Computed values

We ran PBE on YInN2 in P4/mmm (remark: without LO-TO splitting) and found that its maximum zone-center phonon frequency (no LO-TO splitting) is 445 cm^-1.

When AlBSb2 in No. 160 ((0001) in-plane biaxial strain of +1.5%) is calculated with r2SCAN (remark: doubtful: the average over energy may be far from the value at the Fermi level itself, and can even change the other way), the near-Fermi-level density of states (DOS, window half-width ≈ 0.2 eV) is 0.022 states/eV per atom.

We ran r2SCAN on HfWNbC3 in P3m1 and found that its near-Fermi-level density of states (DOS, window half-width ≈ 0.2 eV) is 0.339 states/eV per atom.

We ran optB88-vdW on ordered Ga0.4Al0.6As in No. 160 (remark: without LO-TO splitting) and found that its maximum zone-center phonon frequency (no LO-TO splitting) is 373 cm^-1.

We ran PBEsol on ordered ZnS0.5Te0.5 in No. 115 ((110) in-plane biaxial strain of -2.25%) and found that its V/N is 23 Å³/atom.

When PbRhPAs in No. 156 is calculated with r2SCAN, the theoretical density is 7.118 g/cm^3, the average nearest-neighbour interatomic distance is 2.420 Å, the lattice parameter a is 3.704 Å, the length of lattice vector c is 8.167 Å and the average distance from the Rh site to its 4 nearest neighbors is 2.280 Å.

We ran PBE+D3(BJ) on an atomically thin sheet of GaTeCl and found that its valence band maximum below the vacuum level is 6.7 eV.

When GeSi5C5Sn in No. 8 (under +2.4% shear between [100] and [010]) is calculated with PBEsol, the average nearest-neighbour interatomic distance is 1.959 Å, the shortest C nearest-neighbour distance is 1.881 Å and the first-shell C bond distance (max.) is 2.215 Å.

We ran PBE on Mn4Al13Ge4 in No. 216 and found that its V/N is 16 Å³/atom.

When ordered Sn0.5Si0.5O2 in No. 5 (at a pressure of 2 GPa) is calculated with HSE06, the calculated bandgap is 4.8 eV.

When ordered Ga0.5Al0.5N in No. 156 (ε_[1-100] = +1%, uniaxial) is calculated with HSE06@PBE, the calculated bandgap is 3.8 eV.

We ran PBEsol0 on Ba2ZrTiO6 in P4/mmm (+3% uniaxial strain along [001], other dimensions held) and found that its calculated minimum direct band gap is 4.091 eV.